Calculated properties

BeScAlSe4 (I-4) by DD-r2SCANH -> calculated band gap 3.51 eV
MgHgS2 (Pmn21) by DFT (PBEsol) -> formation energy -0.79 eV/atom
Ba2AlNbO6 (Fm-3m) by DFT (LDA) (remark: doubtful) -> hole mass (harmonic mean over directions) 1.206 m_e
CdZn5Se3Te3 (P3m1) by DFT (PBEsol) -> formation energy -0.48 eV/atom